amorphous In-Ga oxide (In:Ga = 1:1), O atom (bonded to 3 Ga; 3.28 Å from the defect) at interstitial H (charge -1; as a hydroxyl; nearest metals Ga at 2.3 Å, Ga at 2.5 Å, In at 2.6 Å, Ga at 2.6 Å and In at 2.9 Å)
functional: HSE06 on r2SCAN geometries
remark: such values missed their lab check; a learned potential made the glass; metals trap two of the electrons, and in HSE06 such forms are almost never as stable as charge +1; includes a lasting rearrangement of the glass
quadrupole coupling C_Q of ¹⁷O: 5.46 MHz

amorphous mixed oxide of indium, gallium and zinc in the atomic proportions 1:1:4, O atom (bonded to 1 Ga and 3 Zn; 2.72 Å from the defect) at an O vacancy with one H 3.8 Å away (charge -1; as H on metal; the missing O was bonded to 1 In, 1 Ga and 2 Zn; the metals nearest to the vacant site are Zn at 1.6 Å, In at 1.6 Å, Zn at 2.1 Å, Zn at 2.4 Å and Ga at 2.9 Å)
functional: HSE06 on r2SCAN geometries
remark: such values missed their lab check; a learned potential made the glass; it may ionize in a larger cell; metals trap two of the electrons, and in HSE06 such forms are almost never as stable as charge +1
quadrupole coupling C_Q of ¹⁷O: -2.70 MHz

amorphous mixed oxide of indium, gallium and zinc in the atomic proportions 2:1:2, O atom (bonded to 1 In, 1 Ga and 2 Zn; 3.77 Å from the defect) at interstitial H (charge -1; as a hydroxyl; nearest metals In at 2.6 Å, In at 2.6 Å, Zn at 2.8 Å, In at 2.9 Å and Zn at 3.1 Å)
functional: HSE06 on r2SCAN geometries
remark: such values missed their lab check; a learned potential made the glass; it may ionize in a larger cell; metals trap two of the electrons, and in HSE06 such forms are almost never as stable as charge +1
quadrupole coupling C_Q of ¹⁷O: 2.64 MHz

amorphous Ga-Zn oxide (Ga:Zn = 2:1), O atom (bonded to 2 Ga and 2 Zn; to 1 Ga and 2 Zn without the defect; 2.75 Å from the defect) at interstitial H (charge -1; as H on metal; nearest metals Ga at 1.6 Å, Zn at 2.5 Å, Zn at 3.0 Å, Zn at 3.1 Å and Zn at 3.2 Å)
functional: LAK on r2SCAN geometries
remark: such values missed their lab check; a learned potential made the glass; usually not the lowest form at this charge; the sign means little, as η is near 1
quadrupole coupling C_Q of ¹⁷O: -2.13 MHz

amorphous Ga2O3, O atom (bonded to 3 Ga at 1.84 to 2.00 Å), defect-free, quenched sample 7
functional: LAK on r2SCAN geometries
remark: such values missed their lab check; a learned potential made the glass
quadrupole coupling C_Q of ¹⁷O: 5.55 MHz

a-GaZnO (Ga:Zn = 1:2), O atom (bonded to 4 Zn; 3.01 Å from the defect) at an O vacancy (charge +2; the missing O was bonded to 1 Ga and 3 Zn; nearest metals Zn at 2.1 Å, Ga at 2.3 Å, Zn at 2.5 Å, Zn at 2.7 Å and Zn at 2.9 Å)
functional: LAK on r2SCAN geometries
remark: such values missed their lab check; a learned potential made the glass; includes a lasting rearrangement of the glass
quadrupole coupling C_Q of ¹⁷O: -1.74 MHz

a-InGaO (In:Ga = 3:1), O atom (bonded to 3 In at 2.08 to 2.16 Å), non-defective cell, melt-quench realization 7
functional: r2SCAN with semicore states
remark: such values missed their lab check; a learned potential made the glass
quadrupole coupling C_Q of ¹⁷O: 4.59 MHz

amorphous InGaZnO4 cooled from the melt at 270 K/ps, O atom (bonded to 2 Ga and 1 Zn; 3.80 Å from the defect) at interstitial H (charge +1; as a hydroxyl; nearest metals Zn at 2.3 Å, Zn at 2.5 Å, Ga at 2.7 Å, Ga at 3.0 Å and In at 3.0 Å)
functional: HSE06 on r2SCAN geometries
remark: such values missed their lab check; a learned potential made the glass
quadrupole coupling C_Q of ¹⁷O: 6.14 MHz

amorphous In-Ga-Zn oxide (In:Ga:Zn = 4:1:1), O atom (bonded to 4 In at 2.10 to 2.62 Å), defect-free, quenched sample 6
functional: r2SCAN with semicore states
remark: such values missed their lab check; a learned potential made the glass
quadrupole coupling C_Q of ¹⁷O: 1.84 MHz

amorphous mixed oxide of indium, gallium and zinc in the atomic proportions 3:1:1, O atom (bonded to 1 In, 1 Ga and 2 Zn at 1.87 to 2.27 Å), non-defective cell, melt-quench realization 5
functional: r2SCAN with semicore states
remark: such values missed their lab check; a learned potential made the glass
quadrupole coupling C_Q of ¹⁷O: 2.48 MHz

amorphous mixed oxide of indium, gallium and zinc in the atomic proportions 1:3:2, O atom (bonded to 2 In and 2 Ga; 3.18 Å from the defect) at an O vacancy holding one H (charge +1; as H on metal; the missing O was bonded to 2 Ga and 1 Zn; nearest metals Ga at 1.8 Å, Ga at 1.9 Å, Zn at 2.2 Å, Ga at 2.9 Å and Zn at 3.4 Å)
functional: LAK on r2SCAN geometries
remark: such values missed their lab check; a learned potential made the glass
quadrupole coupling C_Q of ¹⁷O: -3.29 MHz

a-InZnO (In:Zn = 1:1), O atom (bonded to 1 In and 3 Zn; 2.67 Å from the defect) at an O vacancy holding two H (charge 0; as two H on metals; the missing O was bonded to 3 In; nearest metals In at 1.9 Å, In at 2.3 Å, In at 2.4 Å, Zn at 3.2 Å and Zn at 3.3 Å)
functional: LAK on r2SCAN geometries
remark: such values missed their lab check; a learned potential made the glass; includes a lasting rearrangement of the glass
quadrupole coupling C_Q of ¹⁷O: 1.08 MHz

a-InZnO (In:Zn = 1:2), O atom (bonded to 1 In and 3 Zn at 1.95 to 2.21 Å), non-defective cell, melt-quench realization 5
functional: r2SCAN with semicore states
remark: such values missed their lab check; a learned potential made the glass
quadrupole coupling C_Q of ¹⁷O: -1.75 MHz

a-InZnO (In:Zn = 2:1), O atom (bonded to 4 In; to 3 In without the defect; 3.88 Å from the defect) at an O vacancy (charge +2; the missing O was bonded to 3 In and 1 Zn; nearest metals Zn at 2.1 Å, In at 2.4 Å, In at 2.5 Å, In at 3.0 Å and Zn at 3.7 Å)
functional: HSE06 on r2SCAN geometries
remark: such values missed their lab check; a learned potential made the glass; includes a lasting rearrangement of the glass; the sign means little, as η is near 1
quadrupole coupling C_Q of ¹⁷O: 1.89 MHz

amorphous mixed oxide of indium, gallium and zinc in the atomic proportions 1:3:6, O atom (bonded to 3 Ga; 2.65 Å from the defect) at an O vacancy holding one H (charge -1; as H on metal; the missing O was bonded to 1 In, 1 Ga and 2 Zn; nearest metals Zn at 1.9 Å, Zn at 2.0 Å, Ga at 2.0 Å, In at 2.2 Å and Zn at 2.8 Å)
functional: LAK on r2SCAN geometries
remark: such values missed their lab check; a learned potential made the glass; it may ionize in a larger cell; metals trap two of the electrons, and in HSE06 such forms are almost never as stable as charge +1
quadrupole coupling C_Q of ¹⁷O: 4.52 MHz

amorphous mixed oxide of indium, gallium and zinc in the atomic proportions 10:1:1, O atom (bonded to 3 In and 1 Ga; 2.75 Å from the defect) at an O vacancy with one H 2.5 Å away (charge -1; as H on metal; the missing O was bonded to 3 In and 1 Ga; the metals nearest to the vacant site are Ga at 1.6 Å, In at 2.1 Å, In at 2.2 Å, In at 2.4 Å and In at 3.6 Å)
functional: HSE06 on r2SCAN geometries
remark: such values missed their lab check; a learned potential made the glass; the structure isn't a minimum in HSE06; metals trap two of the electrons, and in HSE06 such forms are almost never as stable as charge +1
quadrupole coupling C_Q of ¹⁷O: 2.69 MHz